With DFT-PBE, we obtain for BiCd2 (P6/mmm) (lattice parameters set to In2Bi values) a Fermi-surface average of vF of 8.301 10⁵ m/s.
With DFT-PBEsol, we obtain for AuPt (P-6m2) (under biaxial strain of +0.75% in the (0001) plane) a Fermi-surface average of vF of 6.889 10⁵ m/s, a strain energy of 1.911 meV per atom and a half-trace of the in-plane stress tensor (compression negative) of 2.695 GPa.
Calculations on L11 CuNi with PW91 yield a Fermi-surface average of vF of 3.521 10⁵ m/s and a max. atomic spin moment ms of 0.000 Bohr magnetons.
With DFT (LDA), we obtain for silver (Fm-3m) (remark: doubtful) a Fermi-surface average of vF of 14.36 10⁵ m/s.
With DFT-PBEsol, we obtain for Pb3Y (Pm-3m) a Fermi-surface average of vF of 6.123 10⁵ m/s, a Hill-averaged shear modulus GH of 13.02 GPa, an aggregate Young's modulus Y (VRH) of 36.31 GPa, a single-crystal elastic constant C11 of 64.45 GPa, a single-crystal elastic constant C12 of 53.87 GPa and a single-crystal elastic constant C44 of 23.41 GPa.
With DFT-PBEsol, we obtain for YGdTe2 (P-6m2) (under biaxial strain of +1.2% in the (11-20) plane) a Fermi-surface average of vF of 1.668 10⁵ m/s, a max. atomic spin moment ms of 6.991 Bohr magnetons, a strain energy of 3.131 meV per atom and a half-trace of the in-plane stress tensor (compression negative) of 1.472 GPa.
Calculations on GaYN2 (P4/mmm) with BLYP yield a Fermi-surface average of vF of 3.302 10⁵ m/s.
With PBE+D3(BJ), we obtain for selenium (Pm-3m) (remark: doubtful) a Fermi-surface average of vF of 16.38 10⁵ m/s.
With DFT-PBEsol, we obtain for Pt2SbAs (P-6m2) (under biaxial strain of +1% in the (0001) plane) a Fermi-surface average of vF of 7.165 10⁵ m/s, a strain energy of 2.770 meV per atom and a half-trace of the in-plane stress tensor (compression negative) of 2.330 GPa.
With DFT-PBEsol, we obtain for MoWN2 (P-3m1) (under biaxial strain of -1% in the (0001) plane) a Fermi-surface average of vF of 7.188 10⁵ m/s.
Calculations on germanium (P6_3/mmc) with DFT-PBE (remark: doubtful) yield a Fermi-surface average of vF of 12.19 10⁵ m/s.
With rev-vdW-DF2, we obtain for SnSiPAs (R3m) a Fermi-surface average of vF of 10.20 10⁵ m/s.
With DFT-PBE, we obtain for TlCdAg2 (Pmm2) (-3% strain applied along the [100] axis) (remark: doubtful) a Fermi-surface average of vF of 9.390 10⁵ m/s and a strain energy of 3.681 meV per atom.
With DFT-PBEsol, we obtain for Mn2SSe (P3m1) (remark: not the ground state) a Fermi-surface average of vF of 1.775 10⁵ m/s and a max. atomic spin moment ms of 4.211 Bohr magnetons.
With SCAN, we obtain for hcp magnesium (at p = 4 GPa) (remark: doubtful) a Fermi-surface average of vF of 9.101 10⁵ m/s.
Calculations on Cu3Mn (Pm-3m) with DFT-PBE (remark: not the ground state; doubtful) yield a Fermi-surface average of vF of 3.802 10⁵ m/s.
With DFT (LDA), we obtain for AgAs3 (Pm-3m) (remark: doubtful) a Fermi-surface average of vF of 6.437 10⁵ m/s.
With DFT-PBE, we obtain for half-Heusler BiPtCe a Fermi-surface average of vF of 0.458 10⁵ m/s and a max. atomic spin moment ms of 0.770 Bohr magnetons.
Calculations on copper(II) chloride (P4/mmm) with PBE+D3 yield a Fermi-surface average of vF of 4.295 10⁵ m/s.
With revTPSS, we obtain for AlCuCo2 (Pmmm) (lattice parameters set to Ta2CuAl values) (remark: doubtful) a Fermi-surface average of vF of 2.859 10⁵ m/s.
Calculations on simple cubic antimony with PBE+D3(BJ) yield a Fermi-surface average of vF of 16.18 10⁵ m/s.
Calculations on SnBiBr (P3m1) with TPSS yield a Fermi-surface average of vF of 3.504 10⁵ m/s.
Calculations on L12 Au3Ag (Pm-3m) with DFT-PBEsol (remark: doubtful) yield a Fermi-surface average of vF of 10.08 10⁵ m/s.
With DFT-PBEsol, we obtain for Heusler AlFe2Mn (lattice parameters set to MnFe2Si values) a Fermi-surface average of vF of 1.128 10⁵ m/s and a max. atomic spin moment ms of 2.066 Bohr magnetons.